Computed values

In$_2$Al$_6$As$_7$Sb [P3m1, no. 156]; PET-OMat-S (machine-learned potential); lowest optical phonon frequency at Γ (imaginary shown as negative) 26.22 cm⁻¹
Mo$_5$W$_4$Al [P4/mmm, no. 123]; HSE06; lowest optical phonon frequency at Γ (imaginary shown as negative) 47.10 cm⁻¹